Compound	Symmetry	Case	Theory	Remark	Ionization energy [eV]
NdAgO₂	R3̄m	(011̄2) surface	DFT-r2SCAN	4f levels left out	5.1
Ag₂CdSiS₄	Pna2₁	(1 0 0) surface	DFT-r2SCAN	-	5.9
trirutile ZnTa₂O₆	-	(1 1 0) surface	r2SCAN+rVV10	-	7.9
SrSb₄O₁₁	P6₃22	(101̄0) surface	DFT-r2SCAN	-	6.9
antifluorite Mg₂Si	-	(1 1 1) surface	r2SCAN+rVV10	-	3.4
Sr2SiS4	P21/m	(10-1) surface	DFT-r2SCAN	-	4.7
NaSrZrSbO6	F-43m	(110) surface	DFT-r2SCAN	-	6.7
CaNb₂O₆	P2₁/c	(0 1 2) surface	DFT-r2SCAN	-	6.4
AgFeMo₂O₈	P2/c	(0 1 0) surface	r2SCAN+U	-	7.8
CuInSnSe₄	I4̄	(1 0 0) surface	DFT-r2SCAN	-	5.6
CdGa₄As₄Se	R3m	(112̄0) surface	DFT-r2SCAN	-	5.3
alpha-Li₂O	-	(1 1 1) surface	r2SCAN+rVV10	-	4.1
Sr₃ZnPtO₆	R3̄c	(112̄0) surface	r2SCAN+rVV10	-	3.1
Al₆C₃N₂	R3̄m	(0001) surface	r2SCAN+rVV10	-	4.8
Y₃InO₆	R3̄	(213̄4) surface	DFT-r2SCAN	-	4.8
ZnWO₄	P2/c	(0 1 0) surface	DFT-r2SCAN	-	7.5
2H delafossite CuAlO₂	-	(101̄0) surface	r2SCAN+U	-	5.3
AgCdAlTe3	C222	(001) surface	DFT-r2SCAN	-	5.2
Tl₆WO₁₂	R3̄	(0001) surface	DFT-r2SCAN	-	7.0
Rb₂TeSe₄	C2/m	(1 1 0) surface	r2SCAN+rVV10	-	3.8
Mg₃UN₄	I4/mmm	(1 0 0) surface	DFT-r2SCAN	-	3.5
CaPbTe₂	R3̄m	(101̄4) surface	DFT-r2SCAN	-	4.7
Cd₅Al₂Te₈	I4̄m2	(1 0 0) surface	DFT-r2SCAN	-	5.5
ZnGeTeO₆	P312	(0001) surface	DFT-r2SCAN	-	7.9